ωB97M(2)//PBE0-D3(BJ) run on gaseous Cr(CO)4 finished: energy of the quintet relative to the singlet = 136.2 kJ/mol